DFT results

We ran r2SCAN+rVV10//rev-vdW-DF2 on atomic I adsorbed on Ru(0001) precovered with 0.6 cymene per nm² (1.59 nm² cell, cymene: p-cymene) (remark: the same calculation in rev-vdW-DF2 missed its lab check on clean surfaces) and found that its adsorption energy E_ads (negative = bound) is -3.78 eV.